Computed values

ZnFeRhO4 (space group Imma); r²SCAN+U; hole mass (along c): 2.4 m_e; hole mass (along a): 2.5 m_e; hole mass (along b): 3.4 m_e
C₈H₁₇N₃O₅ (space group P2₁, no. 4); r²SCAN+rVV10; hole mass (along c): 12 m_e; hole mass (along b): 31 m_e
Rb₂USe₃S (space group Immm, no. 71); r²SCAN+rVV10; hole mass (along b): 0.54 m_e; hole mass (along c): 0.96 m_e; hole mass (along a): 2.0 m_e
KSrAs (space group Pnma); r²SCAN+rVV10; hole mass (along b): 2.5 m_e; hole mass (along c): 3.7 m_e; hole mass (along a): 7.4 m_e
C₆H₁₀N₂O₄ (space group Ibam, no. 72); r²SCAN+rVV10; hole mass (along b): 4.0 m_e; hole mass (along c): 5.4 m_e; hole mass (along a): 5.6 m_e
Ca2CrTiO6 (space group P21/c); r²SCAN+U; hole mass (along b): 3.2 m_e; hole mass (at 2° from a): 3.4 m_e; hole mass (at 2° from the normal to the ab plane): 37 m_e
Sr5Ca3Mn7TiO24 (space group Cm); r²SCAN+U; hole mass (along b): 1.1 m_e; hole mass (along a): 1.1 m_e
CsFe₂AuBr₈ (space group C2/m, no. 12); r²SCAN+U+rVV10; hole mass (along b): 1.5 m_e; hole mass (along c): 11 m_e
Cs₆IBr₅ (space group C2/m, no. 12); r²SCAN+rVV10; hole mass (at 2° from [10−1]): 3.0 m_e; hole mass (at 2° from [101]): 26 m_e; hole mass (along b): 27 m_e
LuBi₂O₄Cl (space group P4/mmm, no. 123); DFT-r2SCAN; hole mass (in the ab plane): 0.67 m_e
Li₂SrHgF₈ (space group P-1, no. 2); DFT-r2SCAN; hole mass (at 13° from the normal to the ab plane): 4.2 m_e; hole mass (at 19° from a): 8.6 m_e; hole mass (at 19° from b): 36 m_e
Cu₃O₃F (space group P-1, no. 2); DFT-r2SCAN; hole mass (at 20° from [1−11]): 1.3 m_e; hole mass (at 8° from [1−1−1]): 3.7 m_e; hole mass (at 19° from [11−1]): 5.2 m_e
K₂CeSc₂S₆ (space group C2/m, no. 12); r²SCAN+rVV10; hole mass (along a): 0.77 m_e; hole mass (along b): 1.1 m_e; hole mass (normal to the ab plane): 34 m_e
Na₃LaAc₂S₆ (space group C2/m, no. 12); r²SCAN+rVV10; hole mass (at 26° from [10−1]): 1.4 m_e; hole mass (along b): 2.3 m_e; hole mass (at 16° from [101]): 2.4 m_e
C₂₆H₄₀O₂ (space group P-1, no. 2); r²SCAN+rVV10; hole mass (along a): 2.2 m_e; hole mass (along [01−1]): 10 m_e; hole mass (at 2° from [011]): 30 m_e
C₂H₅N₃S₂ (space group P2₁, no. 4); r²SCAN+rVV10; hole mass (along b): 3.7 m_e; hole mass (at 9° from a): 4.5 m_e; hole mass (at 9° from the normal to the ab plane): 15 m_e